When the complex formed by a silicon atom occupying a hafnium lattice site and interstitial copper in baddeleyite-type HfO2 (q = +3) is calculated with r2SCAN, the q_Bader(Hf) for one atom 3.2 Å from the defect center is 2.66 e, the q_Bader(Hf) for one atom 3.3 Å from the defect center is 2.65 e, the q_Bader(Hf) for one atom 3.4 Å from the defect center is 2.67 e, the q_Bader(O) for one atom 3.7 Å from the defect center is -1.36 e, the q_Bader(Hf) for one atom 3.9 Å from the defect center is 2.64 e and the q_Bader(Hf) for one atom 4.1 Å from the defect center is 2.67 e.